When Rh(acac)(CO)2* → Rh(CO)2* + acac* on Rh(211) with 4.5 Si per nm² preadsorbed (1.78 nm² cell, acac: acetylacetonate) is calculated with rev-vdW-DF2 (remark: the saddle has no imaginary mode on a rigid slab; an earlier saddle may be higher), the length of the breaking Rh-O bond in the transition state is 2.95 angstrom, the q_ads(TS), net Bader charge is -1.98 e and the zero-point energy correction to the forward activation energy is -0.02 eV.